We ran hybrid DFT (HSE06) on the (110) surface of C54 TiGe2 (space group Fddd) (8.6 Å film) (remark: doubtful: it includes the strain energy of another functional's geometry) and found that its surface energy is 1.74 J/m2.

We ran DFT (r2SCAN) on a (010)-oriented Ga5InMg6 surface (space group C2/m, No. 12) (6.4 Å thick film) and found that its density of states within about 0.2 eV of the Fermi level is 0.452 states/eV per atom.